First-principles data

Task: estimate the DFT (r2SCAN) result for Pb4TiIr3O14 (R-3m, #166).
Answer: volumetric mass density 10.18 g cm⁻³, energy above the lowest-energy combination of other phases 34 meV/atom, cohesion energy 4.88 eV atom⁻¹ and DOS(E_F) 0.19 per eV per atom

Task: estimate the DFT (r2SCAN) result for TaIr3Pd2 (P4mm, #99).
Answer: volumetric mass density 18.07 g cm⁻³, energy above the lowest-energy combination of other phases 61 meV/atom, cohesion energy 6.69 eV atom⁻¹ and DOS(E_F) 0.64 per eV per atom

Task: estimate the the study of doping limits (r2SCAN+rVV10, against HSE06's band edges) result for Y4PoTe5 (Cm, #8).
Answer: n-type Fermi-level pinning position below the conduction band edge -0.82 eV and VBM-referenced Fermi energy at the hole-doping limit 0.25 eV

Task: estimate the DFT (r2SCAN) result for Ag4Au9Ga2 (P31m, #157) (slab: large) (remark: −0.63 eV on another face).
Answer: r²SCAN adsorption energy of COOH -0.31 eV